First-principles data

Mo$_{2}$S$_{3}$Se (No. 164), under biaxial strain of +3% in the (0001) plane by GFN1-xTB (tight binding) (remark: doubtful: it relaxed to a cell whose proportions differ from the given one's by over 8%) => conduction-band effective mass 0.84 m_e
AuKS$_{5}$ (No. 72), +3.6% shear deformation between [010] and [001] by DFT (PBE) (remark: doubtful: the differences between the cells may be largely numerical noise or rounding) => conduction-band effective mass 0.91 m_e